With r2SCAN + one-dimensional multiphonon theory with HSE06 coupling, we obtain for Mo at an interstitial site (Moᵢ) in monoclinic hafnia (net magnetization 1 μB (q = -1), 0 μB (q = -2)) (remark: the carrier changes its orbital on the way; such values missed their lab check badly, and real capture can be far faster) a direct nonradiative multiphonon electron capture cross section at T = 300 K, initial charge state -1 of 1.5e-19 cm².

With DD-r2SCAN + one-dimensional multiphonon theory with HSE06 coupling, we obtain for a S atom occupying a Si lattice site (S(Si)) in 4H-silicon carbide (Si_k site, net magnetic moment 1 μB when the charge is +1 and 0 μB when it is 0) (remark: the same atoms are lower as another defect; from an extrapolated curve; other routes probably dominate; such values missed their lab check badly, and real capture can be far faster) a direct nonradiative multiphonon electron capture cross section at T = 300 K, initial charge state +1 of 5.5e-17 cm².

With r2SCAN + one-dimensional multiphonon theory with HSE06 coupling, we obtain for W at an interstitial site (Wᵢ) in wurtzite gallium(III) nitride (P6₃mc) (spin state with total moment 2 μB for defect charge +2 and 1 μB for defect charge +1, metastable form of the defect at charge +2) (remark: the carrier changes its orbital on the way; such values missed their lab check badly, and real capture can be far faster) a direct nonradiative multiphonon electron capture cross section at T = 300 K, initial charge state +2 of 6.7e-14 cm².

Calculations on interstitial Re in diamond cubic Si (Fd-3m) (net spin 1 μB at charge 0 and 2 μB at charge -1) with DD-r2SCAN + one-dimensional multiphonon theory with HSE06 coupling (remark: the spin is unsure; such values missed their lab check badly, and real capture can be far faster) yield a direct nonradiative multiphonon electron capture cross section at T = 300 K, initial charge state 0 of 7.7e-17 cm².